Calculated properties

Formula & Space group & Case & Functional & Remark & Seebeck coefficient (1e+18 cm⁻³ doping, 300 K) [uV/K] & Seebeck coefficient (1e+19 cm⁻³ doping, 300 K) [uV/K] & Seebeck coefficient (1e+20 cm⁻³ doping, 300 K) [uV/K] & Seebeck coefficient (1e+21 cm⁻³ doping, 300 K) [uV/K] \\
\hline
BaS3 & P21212 & electrons & HSE06+SOC & - & -434 & -241 & -86 & -28 \\
CsAlH4 & Pnma & electrons & HSE06+SOC & - & -646 & -449 & -259 & -91 \\
La3NOSe2 & C2/m & electron carriers & HSE06+SOC & - & -494 & -299 & -129 & -56 \\
C2O6SrZn & R-3 & p-type transport & r²SCAN+SOC & - & 744 & 546 & 349 & 163 \\
CuNaO2 & C2/m & electron carriers & r²SCAN+SOC & The undoped crystal's own electrons and holes change the coefficient by 10 μV/K or more up to 10¹⁸ per cm³ at 600 K and up to 10¹⁹ at 900 K, and the second set's often at heavier doping and lower temperature too. Those values hang on the gap, and on giving electrons and holes the same relaxation time. r2SCAN usually makes a gap too narrow. HSE06 gives these bands a gap of 2.52 eV & -588 & -391 & -204 & -74 \\
anti-Ruddlesden-Popper Sr4P2O & I4/mmm & holes & r²SCAN+SOC & - & 583 & 387 & 209 & 79 \\
S3SeSn2 & Pm & electron carriers & r²SCAN+SOC & - & -548 & -352 & -169 & -49 \\
Cs2S3 & Cmc21 & holes & HSE06+SOC & The holes are so heavy that they may hop rather than move in bands, which the calculation assumes & 704 & 506 & 310 & 127 \\